First-principles data

The (11-20) facet of rhombohedral FePt2Au in R-3m, #166 (slab thickness = 6.9 Å) was studied in r²SCAN+rVV10, where its net magnetic moment μ equals 1.04 μ_B/atom.

Within rVV10, a sheet of Hf4VS8Se2 in Cm (1 layer) is found to have a net magnetic moment μ of 0.07 μ_B/atom.